compound & space group & system & functional & remark & result \\
\hline
rock-salt GaTe & Fm-3m & (001) surface, 14.5 Å film & DFT-LDA & doubtful: it includes the strain energy of another functional's geometry & surface formation energy 0.50 J m⁻² \\
Zr$_8$C$_4$N$_3$O & R$\bar{3}$m, No. 166 & V$_{\mathrm{C}}$ (q = 0) center (site 2 of 2), 32 atoms per supercell & MVS & - & DOS within ~0.4 eV of E$_F$ 0.275 states/eV per atom \\
Co3Pt2Al & P4/mmm & - & EAM (force field) & - & mean atomic volume 13.2 Å^3/atom \\
Zr$_2$TiGeO$_8$ & C222, No. 21 & Ti$_{\mathrm{i}}$ (q = 0) center, 48-atom simulation cell, with respect to the elemental phases & MACE-MPA-0 (machine-learned potential) & - & E$_f$ -1.24 eV \\
dinickel germanide (Ni$_2$Ge) & P6$_3$/mmc, No. 194 & Pt$_{\mathrm{Ni}}$ center (14-fold site), site fraction 1/24 & vdW-DF-cx & - & DOS within ~0.4 eV of E$_F$ 0.578 states/eV per atom \\
Al$_3$B$_4$N$_6$As & R3m, No. 160 & P$_{\mathrm{N}}$ center (site 1 of 6), P doping level: 16.7% & r²SCAN & - & lattice parameter a 3.033 Å; c-axis length 52.01 Å; average nearest-neighbor distance at the doped site 1.907 Å; lattice volume change on a per-atom basis 10.10 % \\
Sc$_4$RuCu$_2$Ga & R$\bar{3}$m, No. 166 & Ge$_{\mathrm{Ga}}$ center, site fraction 1/4 & GGA-PBEsol & - & DOS within ~0.4 eV of E$_F$ 0.611 states/eV per atom \\
Hf5CN4 & C2/m & - & optB88-vdW & - & calculated band gap 0.00 eV \\
ScAlO3 & - & (010) film, about 8 Å thick (on the ordered crystal's own axes), with In for the outermost Sc & r²SCAN & - & VBM depth below vacuum 5.84 eV \\
In$_2$AlP$_3$ & C222, No. 21 & P$_{\mathrm{i}}$ (q = 0) center, 24 atoms per supercell & r²SCAN & - & largest atomic shift in the host crystal 2.105 Å \\
(110) WSnS$_3$Se surface & Imm2, No. 44 & film thickness 10.2 Å & DFT-LDA & - & electron work function 5.58 eV \\
Y$_4$CuSeS$_2$ & P2/m, No. 10 & Ta$_{\mathrm{Y}}$ center (next to 2 Cu, 3 S and 1 Se), site fraction 1/16 & rev-vdW-DF2 & - & DOS within ~0.4 eV of E$_F$ 0.503 states/eV per atom \\